## Ti3GaC2 (P63/mmc)
DFT-PBEsol results
bulk elastic modulus: 173 GPa

## Mn5Ir (Cmmm)
DFT-r2SCAN results
bulk elastic modulus: 108 GPa

## La2InSi2 (Pbam)
r2SCAN+rVV10 results
bulk elastic modulus: 67 GPa

## orthorhombic MgCu5Ga7 (Imm2, #44)
DFT-r2SCAN results
bulk elastic modulus: 101 GPa

## Ca3Ir4Si4 (I-43m)
DFT-r2SCAN results
bulk elastic modulus: 145 GPa

## orthorhombic chromium antimonate (Cmmm, #65)
r2SCAN+U results
bulk elastic modulus: 222 GPa

## Al7BN8 (Cm)
DFT-r2SCAN results
bulk elastic modulus: 221 GPa

## orthorhombic Mg2HgCdS4 (Pmn21, #31)
r2SCAN+rVV10 results
bulk elastic modulus: 61 GPa